r²SCAN gives KLaHf<sub>2</sub>O<sub>6</sub> (potassium lanthanum hafnium oxide) [#225] a calculated density of 7.622 g/cm^3, an average distance from each atom to its closest neighbor of 2.218 Å, a cell parameter a of 8.192 Å and a d<sub>min</sub>(Hf–any atom) of 2.048 Å.
r²SCAN predicts that V<sub>3</sub>Mn<sub>2</sub>Al intermetallic [#123] has an E<sub>form</sub> of -0.13 eV per atom.